Computed values

| Crystal | Case | Functional | Remark | Result |
|---|---|---|---|---|
| otherwise H-terminated Si(001)-(2×1) | reaction Si2H6(g) → Si2H5* + H* (dissociative adsorption) at the two atoms of one dimer (bare Si and bare Si), 2.36 nm² slab cell | transition-state theory on HSE06-D3(BJ)//r2SCAN+rVV10 with a ωB97M-V cluster correction | r2SCAN+rVV10 missed its lab check on barriers | log10 of the surface reaction rate constant in s⁻¹, starting from the adsorbed state, at 800 °C 11.0; log10 of the surface reaction rate constant in s⁻¹, starting from the adsorbed state, at 1000 °C 11.2 |
| α-cristobalite SiO2(101) with 4.9 single silanols per nm² | reaction O-Hf(NEtMe)3* + H2O2 → O-Hf(NEtMe)2(OOH)* + HNEtMe (co-reactant's ligand exchange; following O-H* + Hf(NEtMe)4 → O-Hf(NEtMe)3* + HNEtMe; the grafted Hf is bonded to one O and one OH of the surface), 1.63 nm² cell | transition-state theory on HSE06-D3(BJ)//r2SCAN+rVV10 | r2SCAN+rVV10 missed its lab check on barriers; a barrierless path may exist | log10 of the surface reaction rate constant in s⁻¹, starting from the adsorbed state, at 100 °C 10.2; log10 of the surface reaction rate constant in s⁻¹, starting from the adsorbed state, at 200 °C 10.6; log10 of the surface reaction rate constant in s⁻¹, starting from the adsorbed state, at 300 °C 10.9; log10 of the surface reaction rate constant in s⁻¹, starting from the adsorbed state, at 400 °C 11.0 |